Cu1 O6 Sc1 Si2 in No. 15, (1 1 0) facet
functional: r2SCAN meta-GGA
surface energy σ: 0.8 J/m2